[TASK] Ga replacing Si near the interface of SiO2 on the polar Al0.25Ga0.75N surfaces, 6.0 Å inside a-SiO2, from interface 1, the metal face (0001) of Al0.25Ga0.75N against SiO2, at a 4-fold O-coordinated site (remark: one site in one model; shallow levels aren't counted; includes a wider rearrangement of the stack): charge state with the lowest formation energy at every Fermi level in the Al0.25Ga0.75N gap = -1 e
[r2SCAN] Ga dangling bond with N_3 back-bonding and an added H, near the Si3N4/Al0.25Ga0.75N interface on the polar faces, depth 0.6 Å in Al0.25Ga0.75N from interface 1 between metal-polar (0001) Al0.25Ga0.75N and Si3N4 (remark: one site in one model; shallow levels aren't counted; a lower structure may be missing; a form with H as a separate proton is probably lower): charge state with the lowest formation energy at every Fermi level in the Al0.25Ga0.75N gap = 0.00 e